Q: What does LAK on r²SCAN geometries give for an O atom (bonded to 3 In and 1 Zn; 3.06 Å from the defect) at an O vacancy (charge 0; the missing O was bonded to 2 In and 1 Zn; nearest metals In at 1.7 Å, Zn at 2.0 Å, In at 2.2 Å, In at 3.1 Å and Zn at 3.8 Å) in amorphous In-Zn oxide (In:Zn = 1:1) (remark: such values missed their lab check; a learned potential made the glass)?
A: The ¹⁷O QCC (C_Q) is 1.75 MHz.

Q: What does rev-vdW-DF2 give for the loss of one H atom from adsorbed C<sub>2</sub>H<sub>4</sub> to the Ir(211) surface, leaving CH<sub>2</sub>CH* and H* (remark: this method missed its lab check)?
A: The activation energy (E<sub>a</sub>) relative to the adsorbed reactant state is 0.27 eV and the apparent activation energy relative to the gas-phase reactant is -1.74 eV.